DFT results

Task: estimate the rev-vdW-DF2 result for the band of the Si-O stretch of OH bonded to Si (mixed with the motion of the slab's own bonds; the lower in wavenumber of 2 such; 2 modes per cell) at the reacting site before the step O-HfCl3* + O → O-HfOCl2* + Cl (earlier: HfCl4 binds at O-H and loses Cl as HCl) on hydroxylated α-cristobalite SiO2(101) (single silanols, 4.9 OH/nm²) (1.6 nm² per periodic cell) (remark: not checked against measurements).
Answer: infrared intensity per cell for polarization perpendicular to the surface 140 km/mol

Q: What does optB88-vdW//rev-vdW-DF2 give for Pt(CO) on the Si-terminated PtSi(011) surface (axes b < a < c) with a precoverage of 12.7 Pt per nm² (slab cell with a surface area of 1.58 nm²) (remark: the same calculation in rev-vdW-DF2 missed its lab check on clean surfaces; the surface itself rearranges; the layer rearranges into a lower form than its reference; the layer is metastable)?
A: The formation energy referenced to solid Pt and gas-phase CH4, H2O and H2 is 1.01 eV and the change in adsorption energy relative to the clean surface (positive = weaker binding) is -0.11 eV.